DFT results

Within r2SCAN, V₂Te₃ (R-3c) is found to have a states at the Fermi level of 0.74 per eV per atom.
Within r2SCAN, La₂Fe₁₄C (P4₂/mnm) is found to have a states at the Fermi level per eV per atom of its element (La 5d) of 0.51, a states at the Fermi level per eV per atom of its element (La 4f) of 0.066, a states at the Fermi level per eV per atom of its element (Fe 3d) of 0.41 and a states at the Fermi level per eV per atom of its element (C 2p) of 0.37.
Within r2SCAN, Sc₃MnGa₂ (Cmmm) is found to have a site moments (Mn) of 3.94 μB.
TiSn9O20 (C2/m) was studied in r2SCAN, where its electrons per atom (filled shells, Ti 3d) equals 1.9, its band centre from the valence band top (filled shells, Ti 3d) equals -3.23 eV, its electrons per atom (filled shells, Sn 5s) equals 0.6, its band centre from the valence band top (filled shells, Sn 5s) equals -6.70 eV, its electrons per atom (filled shells, Sn 5p) equals 0.9 and its band centre from the valence band top (filled shells, Sn 5p) equals -3.98 eV.
HfZr₄Fe₅ (P4/mmm) was studied in r2SCAN, where its formation energy equals -0.05 eV per atom.
Ti3Pt2Zn (Pmma) was studied in r2SCAN, where its magnetic moment equals 0.00 μB per atom.
Within r2SCAN, Sc₅NiAl₄ (P4/mmm) (remark: metallic, and in good metals electrons carry most of the heat) is found to have a bulk over shear modulus of 2.03, a longitudinal sound speed of 6.40 km/s, a transverse sound speed of 3.49 km/s, a mean sound speed of 3.89 km/s, a Debye temperature of 438 K and a minimum lattice thermal conductivity of 1.1 W/(m K).
Within r2SCAN, Mg₅IrAg (P4/mmm) is found to have a states at Fermi level with spin-orbit coupling of 0.35 per eV per atom.
Within r2SCAN, V₆PtSi (Pm-3) is found to have a reflectance (450 nm) of 62 %, a reflectance (550 nm) of 66 %, a reflectance (633 nm) of 71 % and a reflectance (650 nm) of 71 %.
MgNpCl₆ (R-3) was studied in r²SCAN+rVV10, where its sizes of spin moments (with spin-orbit coupling, Np) equals 2.72 μB and its net spin moment (with spin-orbit coupling) equals 2.87 μB per formula unit.
Within r2SCAN, ScHf₂Ga₉ (P4/mmm) is found to have a field gradient Vzz (Sc) of 0.62 ×10²¹ V/m², a field gradient's asymmetry (Sc) of 0.00, a quadrupole coupling size (Sc) of 3.29 MHz, a highest NQR line (Sc) of 0.704 MHz, a field gradient Vzz (Hf) of -1.59 ×10²¹ V/m² and a field gradient's asymmetry (Hf) of 0.00.
Within r²SCAN+U, YCr₂MoO₆ (R3) is found to have an elastic constant (C15) of -1.8 GPa.